bare W(110) vs. a-HfO2 (6.7 OH/nm²), initial uptake of tetrakis(dimethylamido)hafnium after the inhibitor N,N-dimethylaniline (100 Pa; a full layer wherever it stays), precursor pressure of 10 Pa by transition-state theory on optB88-vdW//r2SCAN+rVV10 (no better than guessing on published processes) (remark: r2SCAN+rVV10 missed its lab check on sticking probabilities; first steps on ideal surfaces, not a film's selectivity; one patch of a glass that a learned potential made; this approach missed its lab check on selectivity; uptake on W(110) is rough) -> log10 of the ratio of the uptake rate on W(110) to that on HfO2 at 150 °C -14.9, log10 of the ratio of the uptake rate on W(110) to that on HfO2 at 250 °C -14.1, log10 of the ratio of the uptake rate on W(110) to that on HfO2 at 350 °C -13.5